Calculations on NbTeSe2 (P2/m) with r2SCAN+rVV10 yield an unscreened plasma frequency of 3.74 eV, a √⟨v_F²⟩ of 5.13 ×10⁵ m/s, a product of resistivity and mean free path of 21.0 ×10⁻¹⁶ Ω m², a minimum plasma frequency of 1.43 eV, a ħω_p (max) of 5.51 eV and a product of resistivity and electron mean free path along the most favourable axis of 11.5 ×10⁻¹⁶ Ω m².
Calculations on AgTe3 (I4/mmm) with r2SCAN+rVV10 yield an unscreened plasma frequency of 6.33 eV, a √⟨v_F²⟩ of 9.99 ×10⁵ m/s, a product of resistivity and mean free path of 14.3 ×10⁻¹⁶ Ω m², a minimum plasma frequency of 3.59 eV, a ħω_p (max) of 7.33 eV and a product of resistivity and electron mean free path along the most favourable axis of 11.3 ×10⁻¹⁶ Ω m².
With r²SCAN, we obtain for Hf$_6$IrGa$_2$ (P$\bar{6}$2m, hexagonal) an unscreened plasma frequency of 3.79 eV, a √⟨v_F²⟩ of 3.31 ×10⁵ m/s, a product of resistivity and mean free path of 12.7 ×10⁻¹⁶ Ω m², a minimum plasma frequency of 2.32 eV, a ħω_p (max) of 5.69 eV and a product of resistivity and electron mean free path along the most favourable axis of 6.54 ×10⁻¹⁶ Ω m².
With r²SCAN, we obtain for Ir$_5$Al$_6$ (Immm, orthorhombic) an unscreened plasma frequency of 4.37 eV, a √⟨v_F²⟩ of 6.72 ×10⁵ m/s, a product of resistivity and mean free path of 19.2 ×10⁻¹⁶ Ω m², a minimum plasma frequency of 3.07 eV, a ħω_p (max) of 5.71 eV and a product of resistivity and electron mean free path along the most favourable axis of 11.4 ×10⁻¹⁶ Ω m².
Calculations on Ni$_5$CoTe$_{12}$ (C2/m, monoclinic) with r2SCAN+rVV10 yield an unscreened plasma frequency of 3.05 eV, a √⟨v_F²⟩ of 4.02 ×10⁵ m/s, a product of resistivity and mean free path of 24.1 ×10⁻¹⁶ Ω m², a minimum plasma frequency of 2.43 eV, a ħω_p (max) of 3.39 eV and a product of resistivity and electron mean free path along the most favourable axis of 20.7 ×10⁻¹⁶ Ω m².
With r²SCAN, we obtain for Sc$_3$Cu$_4$Si$_4$ (Immm, orthorhombic) an unscreened plasma frequency of 3.17 eV, a √⟨v_F²⟩ of 5.41 ×10⁵ m/s, a product of resistivity and mean free path of 28.4 ×10⁻¹⁶ Ω m², a minimum plasma frequency of 2.38 eV, a ħω_p (max) of 3.79 eV and a product of resistivity and electron mean free path along the most favourable axis of 21.7 ×10⁻¹⁶ Ω m².
Calculations on TiCuAuIn (F$\bar{4}$3m, cubic) with r²SCAN yield an unscreened plasma frequency of 3.65 eV, a √⟨v_F²⟩ of 4.44 ×10⁵ m/s and a product of resistivity and mean free path of 17.2 ×10⁻¹⁶ Ω m².
Calculations on Ti$_2$RuZn (P4/mmm, tetragonal) with r²SCAN yield an unscreened plasma frequency of 3.33 eV, a √⟨v_F²⟩ of 4.43 ×10⁵ m/s, a product of resistivity and mean free path of 21.7 ×10⁻¹⁶ Ω m², a minimum plasma frequency of 3.07 eV, a ħω_p (max) of 3.81 eV and a product of resistivity and electron mean free path along the most favourable axis of 19.2 ×10⁻¹⁶ Ω m².